Formula; Space group; Case; Theory; Remark; Result
CaF2-type platinum dialuminide; -; Sb_Pt, 1 out of 16; r2SCAN; -; density of states within about 0.4 eV of the Fermi energy 0.349 states/eV per atom
Mo₄Pt₄Ru₄Ta₃W; Immm, #71; -; HSE06; -; "density of states within about 0.4 eV of the Fermi energy 0.525 states/eV per atom; enthalpy of mixing ΔH_mix from the Pmmm end members WMoRuPt and TaMoRuPt -6.711 meV atom⁻¹"
Hf3Mn2Ag; P4/mmm; -; r2SCAN; -; density of states within about 0.4 eV of the Fermi energy 0.716 states/eV per atom
Ti7VC4; R3m; Zr substituting for Ti (site 2 of 3), 14.3% Zr; r²SCAN+SOC; -; density of states within about 0.4 eV of the Fermi energy 0.599 states/eV per atom
LaNi₃PdPt; Imma, #74; -; r2SCAN; -; "density of states within about 0.4 eV of the Fermi energy 0.976 states/eV per atom; shear modulus (VRH average) 62.81 GPa; VRH Young's modulus 166.5 GPa; Poisson's ratio (Voigt–Reuss–Hill average) 0.325; aggregate compressional wave velocity VP 4.734 km/s; isotropic aggregate VS 2.409 km/s"
B₃Ru₂; P6₃/mmc, #194; Y_Ru, with 25% yttrium; vdW-DF2; -; density of states within about 0.4 eV of the Fermi energy 0.324 states/eV per atom
Zr4Rh4InGa3; Imm2; -; r2SCAN; -; "density of states within about 0.4 eV of the Fermi energy 0.660 states/eV per atom; enthalpy of mixing ΔH_mix from the P6̄m2 end members ZrRhGa and ZrRhIn 6.521 meV atom⁻¹"
GeRhZr₄; I422, #97; -; r2SCAN; -; density of states within about 0.4 eV of the Fermi energy 0.935 states/eV per atom
GaHf₆Sb₂; P6̄2m, #189; As_Sb, 1 out of 6; r2SCAN; -; density of states within about 0.4 eV of the Fermi energy 0.347 states/eV per atom
Ir₂Mo₅Nb; P4̄m2, #115; neutral V_Nb, 32-site supercell; PBEsol; -; density of states within about 0.4 eV of the Fermi energy 1.000 states/eV per atom
MoRu₂Si₃Zr₃; Cm, #8; -; HSEsol; -; density of states within about 0.4 eV of the Fermi energy 0.223 states/eV per atom
AgMg₄Y; Pmma, #51; Zn_Mg (next to 2 Ag, 8 Mg and 2 Y), 1 out of 16; r²SCAN+D3(BJ)-ATM; -; density of states within about 0.4 eV of the Fermi energy 0.441 states/eV per atom
IrSi₂Y₂; C2/m, #12; Ge_Si (next to 1 Ir, 1 Si and 7 Y), 1 out of 12; HSE06; doubtful: the average over energy may be far from the value at the Fermi level itself, and can even change the other way; density of states within about 0.4 eV of the Fermi energy 0.457 states/eV per atom
Al₂CoHf₂Ir₂Ni; P4̄m2, #115; -; r2SCAN; -; "density of states within about 0.4 eV of the Fermi energy 0.406 states/eV per atom; spin polarization near the Fermi level 27.66 %; largest single-site spin moment (m_max) 1.397 μB"
C₃Hf₈N₂; C2/m, #12; S_C (site 2 of 2), 1 out of 6; rev-vdW-DF2; -; density of states within about 0.4 eV of the Fermi energy 0.445 states/eV per atom
AlCaCu₂S₄; I4̄2m, #121; -; PBEsol; -; density of states within about 0.4 eV of the Fermi energy 0.329 states/eV per atom
KNa₂; P6₃/mmc, #194; neutral Naᵢ, 36-site supercell; HSE06; -; density of states within about 0.4 eV of the Fermi energy 0.509 states/eV per atom
SrCoRuGe2; I-4m2; -; AM05; -; density of states within about 0.4 eV of the Fermi energy 0.536 states/eV per atom
Ti3TaGe2Si6; C222; neutral Si-on-Ge antisite, 24-atom cell; r2SCAN; -; density of states within about 0.4 eV of the Fermi energy 0.270 states/eV per atom
HfN₃NbTa; P3m1, #156; neutral V_Hf (site 2 of 2), 48-site supercell; HSE06; -; density of states within about 0.4 eV of the Fermi energy 0.191 states/eV per atom
Al₅CuIrNi₃; P4mm, #99; neutral Al_Ni (next to 8 Al), 40-site supercell; HSE06; -; density of states within about 0.4 eV of the Fermi energy 0.201 states/eV per atom
AgAl₄Pd₃Y₂; C222, #21; In_Pd (4-fold site), 1 out of 9; r²SCAN+SOC; -; density of states within about 0.4 eV of the Fermi energy 0.530 states/eV per atom
Au₃Bi₂In; C2/m, #12; Zn_In, 1 out of 6; HSE06; doubtful; density of states within about 0.4 eV of the Fermi energy 0.285 states/eV per atom
Hf4ZrN4; I4/m; Ti substituting for Hf, 1 in 16; HSE06; -; density of states within about 0.4 eV of the Fermi energy 0.314 states/eV per atom
Zr2Nb3Fe; R-3m; -; HSE06; -; density of states within about 0.4 eV of the Fermi energy 0.663 states/eV per atom
CuSr₂; Pnma, #62; -; r²SCAN+SOC; -; density of states within about 0.4 eV of the Fermi energy 0.795 states/eV per atom
CoLa₂Ru₃; R3̄m, #166; -; PBEsol; -; "density of states within about 0.4 eV of the Fermi energy 1.351 states/eV per atom; spin polarization near the Fermi level -23.43 %; largest single-site spin moment (m_max) 0.865 μB"
AlHfInTi; P4mm, #99; Nb_Hf, 1 out of 8; r²SCAN+D3(BJ)-ATM; -; density of states within about 0.4 eV of the Fermi energy 0.668 states/eV per atom
CrPd₃; Pm3̄m, #221; -; HSE06; -; "density of states within about 0.4 eV of the Fermi energy 0.870 states/eV per atom; spin polarization near the Fermi level 56.91 %; largest single-site spin moment (m_max) 3.631 μB"
La4Ga3Sn; Pmm2; neutral Ga vacancy (site 1 of 3), 32-atom cell; HSE12s; -; density of states within about 0.4 eV of the Fermi energy 0.834 states/eV per atom
PtSe2; R-3m; Bi substituting for Pt, 1 in 8; rVV10; -; density of states within about 0.4 eV of the Fermi energy 0.263 states/eV per atom
Al₃Au₂HfPtTi₂; Amm2, #38; -; LDA; -; density of states within about 0.4 eV of the Fermi energy 0.573 states/eV per atom